{"compound": "Mo3TiN2(010) surface", "space_group": "Imm2", "system": "4.2-Å-thick slab", "method": "DFT (PBEsol)", "density of states within about 0.2 eV of the Fermi energy [states/eV per atom]": 0.723}